Calculated properties

## dititanium nitride (Ti$_2$N) (P4$_2$/mnm), Zn impurity, rich limits from the elemental reference phases or the onset of spontaneous vacancy formation, neglecting secondary compound phases
RPBE on r2SCAN geometries results
remark: not checked against measurements
activation energy for interstitial diffusion at equilibrium under Ti-rich conditions, referenced to the most stable site: 0.99 eV
activation energy for interstitial diffusion at equilibrium under N-rich conditions, referenced to the most stable site: 2.76 eV

## AlAs (F-43m) with Mg on 3.12% of the Al sites (6.8×10²⁰ cm⁻³), periodic array of neutral dopants, at the undoped r2SCAN lattice, no spin-orbit coupling
DFT (r2SCAN) results
remark: not checked against measurements
Fermi energy measured down from the top of the valence band in the dopant-free host with as many holes and a uniform neutralizing background: 0.143 eV

## C (Fd-3m), Mn on C's site, charge +1, 2 unpaired electrons
HSE06 (partly with r2SCAN force constants) + T-matrix results
remark: not checked against measurements; leaves out scattering by the defect's spin or reorientation; from a small supercell, whose images affect the defect strongly
f$_{res}$,min from the phonon scattering phase shifts, sharp or broad resonance: 6.7 THz

## bare GaN(10-10), ordered monolayer of the thiol C12H10S (R-SH → RS* + H*, R = biphenyl-4-yl, H* on a surface anion), 3.04 molecules per nm², 1 per cell
optB88-vdW on rev-vdW-DF2 geometries results
remark: this kind of calculation missed its lab check; such changes were mostly too negative
ΔΦ (vacuum level shift, no band bending): -0.71 eV

## Co at the Σ17 (410)[001] symmetric tilt grain boundary in fcc Cu, substitutional (Cu replaced), solute loading 1.26 atoms per nm²
DFT (PBEsol) results
Co solute magnetic moment: 1.68 μB

## bare monoclinic WO$_3$(001) substrate, ordered monolayer of C6H6O (R-OH → RO* + H*, R = phenyl, H* on a surface anion), Γ = 1.84 molecules nm⁻², 1/cell
r2SCAN+rVV10 on rev-vdW-DF2 geometries results
remark: not checked against measurements; protons moved, so the layer isn't quite the equation's product
energy change per molecule on reaction of the gas with the uncoated surface (negative if energy is released): -1.28 eV

## monoclinic zirconium oxide (P2$_1$/c), calcium–chlorine complex ($\mathrm{Ca_{Zr}}$–$\mathrm{Cl_{O}}$), charge -2, spin 1/2, on the O site with 3 Zr at a mean 2.09 Å, about C1 symmetry, nucleus: Ca with 6 O at 2.21 to 2.45 Å and 1 Cl at 2.66 Å, part of the defect, 3.63 Å from the atom with the most spin
DD-PBE0 on HSE06 geometries results
C$_Q$(⁴³Ca): -2.70 MHz
N↑ − N↓ in the atom's Voronoi cell: 0.001 electrons

## CaF2 (Fm-3m), Na on Ca's site next to interstitial H, charge 0, C2v symmetry
RPBE at r2SCAN's lattice results
⟨d(H–F)⟩ over 2 F neighbors of the defect H: 1.137 angstrom
d(H···F) from the defect H to the closest acceptor it faces: 1.136 angstrom
Na-H bond distance at the defect site: 2.166 angstrom